Calculated properties

Crystal, System, Functional, Remark, Result
gaseous AlH(NMe2), name: (dimethylamido)hydridoaluminium, binary-encounter-Bethe (BEB) theory on G0W0 levels//ωB97X-D3(BJ), not checked against measurements, Maxwellian EII rate coefficient at kT_e = 2 eV 7.2e-16 m³/s; Maxwellian EII rate coefficient at kT_e = 3 eV 4.3e-15 m³/s; Maxwellian EII rate coefficient at kT_e = 5 eV 2.2e-14 m³/s; Maxwellian EII rate coefficient at kT_e = 10 eV 1e-13 m³/s
gaseous TaBr, name: tantalum monobromide, binary-encounter-Bethe (BEB) theory on G0W0 levels//ωB97X-D3(BJ), not checked against measurements; a ground state's spin is unsure, Maxwellian EII rate coefficient at kT_e = 2 eV 1.6e-15 m³/s; Maxwellian EII rate coefficient at kT_e = 3 eV 7.8e-15 m³/s; Maxwellian EII rate coefficient at kT_e = 5 eV 3.3e-14 m³/s; Maxwellian EII rate coefficient at kT_e = 10 eV 1.2e-13 m³/s
gaseous LuI3, name: lutetium triiodide, binary-encounter-Bethe (BEB) theory on G0W0 levels//ωB97X-D3(BJ), not checked against measurements, Maxwellian EII rate coefficient at kT_e = 2 eV 1.1e-15 m³/s; Maxwellian EII rate coefficient at kT_e = 3 eV 7.8e-15 m³/s; Maxwellian EII rate coefficient at kT_e = 5 eV 4.4e-14 m³/s; Maxwellian EII rate coefficient at kT_e = 10 eV 1.9e-13 m³/s
gaseous Hf(NMe2)3(SMe), name: tris(dimethylamido)(methanethiolato)hafnium, binary-encounter-Bethe (BEB) theory on G0W0 levels//ωB97X-D3(BJ), not checked against measurements, Maxwellian EII rate coefficient at kT_e = 2 eV 1.8e-15 m³/s; Maxwellian EII rate coefficient at kT_e = 3 eV 1.2e-14 m³/s; Maxwellian EII rate coefficient at kT_e = 5 eV 6.4e-14 m³/s; Maxwellian EII rate coefficient at kT_e = 10 eV 3e-13 m³/s
gaseous ZnCl2(NHMe2), name: dichloro(dimethylamine)zinc, binary-encounter-Bethe (BEB) theory on Hartree-Fock orbitals with an ωB97M-V threshold, not checked against measurements, Maxwellian EII rate coefficient at kT_e = 2 eV 3.5e-16 m³/s
gaseous IrF3Cl, name: chlorotrifluoroiridium, binary-encounter-Bethe (BEB) theory on Hartree-Fock orbitals with an ωB97M-V threshold, not checked against measurements, Maxwellian EII rate coefficient at kT_e = 2 eV 3.9e-17 m³/s; Maxwellian EII rate coefficient at kT_e = 3 eV 5.5e-16 m³/s
gaseous SnH2(CF3), name: dihydrido(trifluoromethyl)tin, binary-encounter-Bethe (BEB) theory on G0W0 levels//ωB97X-D3(BJ), not checked against measurements, Maxwellian EII rate coefficient at kT_e = 2 eV 2.2e-16 m³/s; Maxwellian EII rate coefficient at kT_e = 3 eV 1.7e-15 m³/s; Maxwellian EII rate coefficient at kT_e = 5 eV 1.1e-14 m³/s; Maxwellian EII rate coefficient at kT_e = 10 eV 6e-14 m³/s
gaseous Fe(acac)2, name: bis(acetylacetonato)iron, binary-encounter-Bethe (BEB) theory on Hartree-Fock orbitals with an ωB97M-V threshold, not checked against measurements, Maxwellian EII rate coefficient at kT_e = 2 eV 6.7e-16 m³/s; Maxwellian EII rate coefficient at kT_e = 3 eV 4.9e-15 m³/s; Maxwellian EII rate coefficient at kT_e = 5 eV 3.2e-14 m³/s; Maxwellian EII rate coefficient at kT_e = 10 eV 1.8e-13 m³/s
gaseous AlBr3(NCMe), name: (acetonitrile)tribromoaluminium, binary-encounter-Bethe (BEB) theory on G0W0 levels//ωB97X-D3(BJ), not checked against measurements, Maxwellian EII rate coefficient at kT_e = 2 eV 8.6e-16 m³/s; Maxwellian EII rate coefficient at kT_e = 3 eV 6.6e-15 m³/s; Maxwellian EII rate coefficient at kT_e = 5 eV 3.9e-14 m³/s; Maxwellian EII rate coefficient at kT_e = 10 eV 1.8e-13 m³/s
gaseous HOI, name: hypoiodous acid, binary-encounter-Bethe (BEB) theory on G0W0 levels//ωB97X-D3(BJ), not checked against measurements, Maxwellian EII rate coefficient at kT_e = 2 eV 2.8e-16 m³/s; Maxwellian EII rate coefficient at kT_e = 3 eV 2.1e-15 m³/s; Maxwellian EII rate coefficient at kT_e = 5 eV 1.2e-14 m³/s; Maxwellian EII rate coefficient at kT_e = 10 eV 5.6e-14 m³/s
gaseous PtMe2(cod), "name: (1,5-cyclooctadiene)dimethylplatinum", binary-encounter-Bethe (BEB) theory on G0W0 levels//ωB97X-D3(BJ), not checked against measurements, Maxwellian EII rate coefficient at kT_e = 2 eV 1.6e-15 m³/s; Maxwellian EII rate coefficient at kT_e = 3 eV 1e-14 m³/s; Maxwellian EII rate coefficient at kT_e = 5 eV 5.9e-14 m³/s; Maxwellian EII rate coefficient at kT_e = 10 eV 2.8e-13 m³/s
gaseous SnMe2F2, name: difluorodimethyltin, binary-encounter-Bethe (BEB) theory on G0W0 levels//ωB97X-D3(BJ), not checked against measurements, Maxwellian EII rate coefficient at kT_e = 2 eV 1e-16 m³/s; Maxwellian EII rate coefficient at kT_e = 3 eV 1.2e-15 m³/s; Maxwellian EII rate coefficient at kT_e = 5 eV 1e-14 m³/s; Maxwellian EII rate coefficient at kT_e = 10 eV 6.7e-14 m³/s
gaseous GeMe3(vinyl), name: trimethyl(vinyl)germane, binary-encounter-Bethe (BEB) theory on G0W0 levels//ωB97X-D3(BJ), not checked against measurements, Maxwellian EII rate coefficient at kT_e = 2 eV 4.5e-16 m³/s; Maxwellian EII rate coefficient at kT_e = 3 eV 3.9e-15 m³/s; Maxwellian EII rate coefficient at kT_e = 5 eV 2.6e-14 m³/s; Maxwellian EII rate coefficient at kT_e = 10 eV 1.3e-13 m³/s